We ran rev-vdW-DF2 on I transfer from Al(CH3CH(CH2)CH3)3I* to the Al/Sc-terminated Al3Sc(111) surface to give Al(CH3CH(CH2)CH3)3* and I* and found that its Al-I bond length in the transition state (breaking bond) is 3.77 angstrom, its rigid-slab imaginary frequency at the first-order saddle point, given as a positive number is 21 1/cm, its net Bader charge of the adsorbate at the transition state is -0.80 e and its zero-point energy correction to the forward activation energy is -0.01 eV.
We ran LAK on r2SCAN geometries on an O atom (bonded to 2 In, 1 Ga and 1 Zn; to 2 In and 2 Ga without the defect; 3.10 Å from the defect) at an O vacancy (charge 0; the missing O was bonded to 1 In and 2 Ga; nearest metals Ga at 1.6 Å, Ga at 1.8 Å, In at 2.3 Å, Zn at 2.9 Å and Zn at 3.0 Å) in amorphous InGaZnO4 (remark: such values missed their lab check; a learned potential made the glass) and found that its C_Q (e²qQ/h) of ¹⁷O is -3.05 MHz.
We ran GGA-PBEsol on lanthanum-doped HfO2 in the polar Pca2_1 phase, La on 6.25% of cation sites with compensating V_O on 1.56% of O sites ((111) epitaxial film, -1% biaxial strain, alloy modeled by one Hf30La2O63 SQS) (remark: not checked against measurements) and found that its a lattice parameter is 5.233 angstrom, its lattice parameter b is 5.027 angstrom and its c is 5.080 angstrom.
We ran ωB97M(2) with measured sublimation enthalpies and rev-vdW-DF2's formation energy of the solid on the reaction 3/2 [RhCl(PF3)2]2(g) + 11/2 SiH4(g) → Rh3Si4(s) + 6 PF3(g) + 3/2 SiCl2(g) + 11 H2(g) (remark: the same calculation in ωB97M-V missed its lab check) and found that its ΔH_rxn(298 K) is -2.41 eV.
We ran scalar-relativistic LDA on a free pair of neutral aluminum and lanthanum atoms (collision: head-on, energy: CM frame, electronic state: lowest found) (remark: not checked against measurements) and found that its classical turning point at 1000 eV is 0.549 angstrom and its classical turning point at 3000 eV is 0.3708 angstrom.
We ran r²SCAN on an O atom (bonded to 2 In and 1 Zn; 3.37 Å from the defect) at an O vacancy (charge 0; the missing O was bonded to 3 In; nearest metals In at 1.8 Å, In at 1.9 Å, In at 2.5 Å, In at 3.2 Å and Zn at 3.5 Å) in amorphous In-Ga-Zn-O (In:Ga:Zn = 2:1:2) (remark: such values missed their lab check; a learned potential made the glass) and found that its C_Q (e²qQ/h) of ¹⁷O is -3.15 MHz and its asymmetry ηQ of the quadrupole coupling tensor is 0.29.
When a Ga atom (bonded to 4 O; 3.83 Å from the defect) at interstitial H (charge -1; as a hydroxyl; nearest metals Ga at 2.4 Å, In at 2.7 Å, In at 2.8 Å, Zn at 3.0 Å and In at 3.0 Å) in amorphous In-Ga-Zn-O (In:Ga:Zn = 1:1:2) is calculated with r²SCAN (remark: not checked against measurements; a learned potential made the glass; it may ionize in a larger cell; metals trap two of the electrons, and in HSE06 such forms are almost never as stable as charge +1; includes a lasting rearrangement of the glass; without the cell's charged background, about 0.2 eV higher per unit of positive charge; with the core hole its sign may differ), the Ga 1s XPS binding energy shift (initial-state approximation) referenced to the mean of all Ga sites in the defect-free film is 0.15 eV and the Ga 1s BE shift (initial state only, same atom, defective minus pristine) is 0.06 eV.
We ran r2SCAN+rVV10 on cubic rocksalt (B1) Ga0.75Sc0.25N with 8.33% gadolinium substitution on the cation sublattice (relaxed lattice parameters and positions (zero stress), one Ga32Sc12Gd4N48 SQS, no configurational averaging) and found that its effective coordination number (ECN) of Ga is 5.3, its mean bond distance of Ga to its bonded neighbours is 2.115 angstrom, its effective coordination number (ECN) of Sc is 5.8, its mean bond distance of Sc to its bonded neighbours is 2.211 angstrom, its effective coordination number (ECN) of Gd is 5.9 and its mean bond distance of Gd to its bonded neighbours is 2.332 angstrom.
When the reaction Ru(CH2CHCH2)* + H* → Ru* + CH3CHCH2* on Ru(0001) is calculated with RPBE//rev-vdW-DF2 (remark: the saddle is only one stage's, and another may be higher; DFT didn't follow the whole path), the ΔE‡ from the separately adsorbed reactants is 1.53 eV.
We ran ωB97M-V//ωB97X-D3(BJ) on the removal of one neutral chlorine atom from a free, rearranged SnHCl⁺ ion to leave SnH⁺ (remark: not checked against measurements) and found that its dissociation energy D_0 is 2.63 eV.
We ran optB88-vdW//r2SCAN+rVV10 on the reaction MoCl5 → MoCl4* + Cl* at a full inhibitor layer of 1-hexyne (bound by BuCCH → C6H9* + ½ H2; 5.6 per nm²) on clean (100)-oriented TiN surface (slab cell with a surface area of 1.78 nm²) (remark: not checked against measurements; the inhibitors move aside, over an unknown barrier; the top may be a constrained point on the way into the layer) and found that its saddle-point energy relative to the isolated reactants is -0.10 eV and its ΔETS, inhibited minus uninhibited surface, each at its best site is 4.96 eV.
We ran r2SCAN on r2SCAN+rVV10 geometries on one Ar atom in a-HfO2 (one amorphous cell, at its Hf5O5 ring bottleneck, nearest atom 1.35 Å from the center in the gas-free matrix, minimum penetrant–matrix distance Ar–O 2.39 Å) (remark: not checked against measurements; a learned potential made the glass; bonds of the glass change; a lower path may be missing) and found that its permeation activation energy EP (maximum along the most favorable pathway through the glass, measured from the free gas) is 7.21 eV and its Ea for diffusion (highest transition state on the easiest route through the glass vs. the most stable site) is 5.26 eV.
When the reaction O-H* + Ru(EtCp)(NC4H4) → O-Ru(EtCp)* + pyrrole (Ru(EtCp)(NC4H4) = (ethylcyclopentadienyl)(pyrrolyl)ruthenium) on amorphous SiO2 with 4.1×10¹⁴ OH/cm² (10 Pa gas pressure, 1.45 nm² cell) is calculated with transition-state theory on ωB97M-V//r2SCAN+rVV10 (remark: r2SCAN+rVV10 missed its lab check on sticking probabilities; a lower path may exist; one patch of a glass that a learned potential made; the slab has a lower form), the kB T² d ln k/dT for the reaction from the adsorbed state at 250 °C is 1.15 eV, the log10 of the surface reaction rate constant relative to the adsorbed state, k in s⁻¹, T = 250 °C is 1.6, the log10 kr (reverse reaction, kr in s⁻¹) at 250 °C is 9.8 and the decadic logarithm of the reaction probability per incident molecule at 250 °C is -5.7.
We ran r2SCAN on r2SCAN+rVV10 geometries on an I atom (bonded to Hf; one of 4 alike) of gaseous hafnium tetraiodide (HfI4) (isolated molecule) and found that its atoms-in-molecules (AIM) charge on I in the ground state is -0.48 e and its QTAIM charge of I in the presence of the core hole, including the hole's charge is 0.16 e.
We ran scalar-relativistic LDA on an isolated pair of neutral Tc and Ta atoms (lowest electronic state found, relative to the separate atoms) (remark: not checked against measurements) and found that its interaction energy at a separation of 0.35 Å is 10447.8 eV, its interaction energy at a separation of 0.4 Å is 7145.5 eV, its interaction energy at a separation of 0.45 Å is 4987.8 eV, its interaction energy at a separation of 0.5 Å is 3500.3 eV, its interaction energy at a separation of 0.6 Å is 1843.2 eV and its interaction energy at a separation of 0.7 Å is 1043.5 eV.
When the reaction Si-F + H2 → Si-H + HF of one molecule with one Si-F bond in amorphous fluorinated silicon oxide (SiOF) with 7 at.% fluorine (simulation cell Si36F8O68) (single site chosen for low TS energy, bond length: 1.59 Å, attacked Si coordination: F 1.59 Å, O 1.60 Å, O 1.60 Å, O 1.62 Å, leaving F coordination: 1 Si) is calculated with r2SCAN+rVV10 (remark: the glass is a bond-switching model), the zero-point energy correction to the pre-reaction complex energy (relative to the free gas and the empty glass) is 0.03 eV, the ZPE correction to the TS energy (relative to the gas-phase molecule and the empty glass) is 0.13 eV and the zero-point energy correction to the energy of reaction (from the gas-phase molecule and the empty glass, with the by-product released as free gas) is 0.15 eV.
We ran optB88-vdW//rev-vdW-DF2 on SiCl2N(CH3)2 adsorbed on Si-terminated CoSi2(111) (remark: the same calculation in rev-vdW-DF2 missed its lab check) and found that its ΔEf (references: CH4(g), NH3(g), SiH4(g), HCl(g), H2(g)) is -1.94 eV.
When the N dopant at the O site of amorphous In-Ga-O with cation ratio In:Ga = 1:2 (q = 0, N bound to Ga (1.87 Å), Ga (1.92 Å) and Ga (2.33 Å)) is calculated with r²SCAN (remark: a learned potential made the glass), the AIM charge q(N) of that atom is -1.15 e.
When Ga2Zr (space group Cmmm, #65) (relaxed using the r2SCAN functional, a the shortest axis and b the longest) is calculated with GGA-PBEsol, the Fermi velocity averaged over the Fermi surface is 6.11 ×10⁵ m/s.
We ran optB88-vdW//rev-vdW-DF2 on the CHCCHCC adsorbate on the Al/Co-terminated CoAl(110) facet (remark: the same calculation in rev-vdW-DF2 missed its lab check) and found that its formation energy (reference species: CH4(g), H2(g)) is 6.10 eV.
When the gas-phase reaction Ti(NMe2)2 → Ti(NMe2) + NMe2 is calculated with a collision-limit estimate on ωB97M(2)//PBE0-D3(BJ) (remark: not checked against measurements), the log10(k∞,max/s⁻¹) at 200 °C is -19.6, the log10(k∞,max/s⁻¹) at 300 °C is -12.8 and the log10(k∞,max/s⁻¹) at 400 °C is -8.0.
We ran DD-RSH-CAM on W on the Y site in trigonal YOF and found that its distance between W and its nearest neighbor O in the +3 charge state is 1.78 angstrom, its distance of the W atom from the lattice site, charge +3 is 0.29 angstrom, its distance between W and its nearest neighbor O in the +2 charge state is 1.80 angstrom, its distance of the W atom from the lattice site, charge +2 is 0.25 angstrom, its distance between W and its nearest neighbor O in the +1 charge state is 1.95 angstrom and its distance of the W atom from the lattice site, charge +1 is 0.16 angstrom.
When the reaction Cr* + WF6(g) → [1 W in Cr's place, with 3 F adsorbed]* + CrF3(g) at a top Cr atom (originally bonded to 5 O) on Cr2O3(01-12) at zero adsorbate coverage (A = 1.32 nm² per surface cell) is calculated with rev-vdW-DF2//r2SCAN+rVV10 (remark: not checked against measurements), the calculated reaction energy of the conversion reaction is 0.39 eV.
When a Pca2_1 Hf0.5Zr0.5O2 (011) slab in vacuum (8 cation layers) (polar axis c, Hf and Zr in alternate planes, at +1.5% biaxial strain, with 1 × (OH⁻ added on the positive face and H⁺ added on the negative face) per 39 Å² cell) is calculated with r2SCAN on r2SCAN+rVV10 geometries (remark: not checked against measurements; rough, as the bare film leaves this phase), the E(products) − E(reactants) per pair of charges put on the faces when the bare slab takes up H2O is -0.998 eV.
We ran r2SCAN+rVV10 + harmonic transition-state theory on rescaled rev-vdW-DF2 geometries and vibrations on diffusion of subsurface H toward the Cu(111) surface (the most weakly bound atom of an adsorbed layer of 9.9 H atoms/nm² (5 per cell), with the others left on the surface, from its most stable site 2.15 to 4.3 Å deep to that up to 2.15 Å deep, no tunneling) (remark: not checked against measurements) and found that its log₁₀(k/s⁻¹) at 200 °C is 8.6, its log₁₀(k/s⁻¹) at 300 °C is 9.4 and its log₁₀(k/s⁻¹) at 400 °C is 9.9.
When the Langmuir–Hinshelwood step MoO2Br2* + Si* → MoO2Br* + SiBr* on the (110) surface of Mo precovered with 10.7 Si per nm² (lateral cell area: 1.12 nm²) is calculated with rev-vdW-DF2 (remark: this method missed its lab check on clean surfaces' barriers; an adsorbed state may be short-lived; the surface itself rearranges; only an estimate, as no saddle converged), the ΔE‡ from the separately adsorbed reactants is 0.34 eV.
When the reaction Mo(NH2)(CO)4* → Mo(NH)(CO)4* + H* on Mo/N-terminated β-Mo2N(001) is calculated with harmonic transition-state theory on rev-vdW-DF2 (remark: this method missed its lab check on barriers; only an estimate, as no saddle converged), the base-10 logarithm of the forward reaction rate constant in s⁻¹ at 200 °C is 3.5, the base-10 logarithm of the forward reaction rate constant in s⁻¹ at 300 °C is 5.4, the base-10 logarithm of the forward reaction rate constant in s⁻¹ at 400 °C is 6.8 and the common logarithm of the rate constant of the back reaction in s⁻¹ per site, at 300 °C and unit coverages is 3.1.
We ran r²SCAN on a Ga atom (bonded to 5 O; 3.87 Å from the defect) at an O vacancy holding one H (charge -1; as H on metal; the missing O was bonded to 3 In and 1 Ga; nearest metals In at 1.6 Å, In at 1.7 Å, In at 2.5 Å, In at 3.3 Å and In at 3.4 Å) in amorphous In-Ga-Zn-O (In:Ga:Zn = 4:1:1) (remark: not checked against measurements; a learned potential made the glass; it may ionize in a larger cell; metals trap two of the electrons, and in HSE06 such forms are almost never as stable as charge +1; without the cell's charged background, about 0.2 eV higher per unit of positive charge; with the core hole its sign may differ) and found that its Ga 1s XPS binding energy shift (initial-state approximation) referenced to the mean of all Ga sites in the defect-free film is -0.28 eV and its Ga 1s BE shift (initial state only, same atom, defective minus pristine) is -0.20 eV.
We ran r²SCAN on Co on the Ga site in GaN (most stable geometry for each charge state) (remark: not checked against measurements) and found that its lowest eigenvalue of the elastic dipole tensor in charge state 0 (positive for lattice expansion) is -0.6 eV, its second-largest principal component of the elastic dipole tensor for charge state 0 (positive if the defect expands the lattice) is -0.3 eV and its maximum eigenvalue of the elastic dipole tensor Pij for q = 0 (positive = expansive) is 0.7 eV.
When the reaction cyclo[CCCHCHCCCHCH]* → CHCHCCCHCHCC* on Al/Ir-terminated IrAl(110) is calculated with rev-vdW-DF2, the carbon–carbon distance in the transition structure (bond being broken) is 1.98 angstrom, the rigid-slab imaginary frequency at the first-order saddle point, given as a positive number is 421 1/cm, the net Bader charge of the adsorbate at the transition state is -1.40 e and the zero-point energy correction to the forward activation energy is -0.07 eV.
We ran r2SCAN+rVV10 on rescaled rev-vdW-DF2 geometries on one Zn atom filling a single Ni vacancy 3.3 Å beneath the Ni/Si-terminated (010) facet of NiSi (cell edges b₀ < a₀ < c₀) (remark: the same calculation in rev-vdW-DF2 missed its lab check on pure metals) and found that its Zn-on-Ni substitutional formation energy E_form with chemical potentials from the elemental solids (Ni ferromagnetic) is 2.07 eV and its impurity segregation energy, E(this site) − E(same site type 5.0 Å deep) is -0.07 eV.
We ran RPBE-D3//r2SCAN+rVV10 on ethyl mercaptan adsorbed on a bare MgO(100) surface (0.71 intact molecules per nm²) (remark: not checked against measurements) and found that its binding energy to the surface (negative if bound) is -0.64 eV.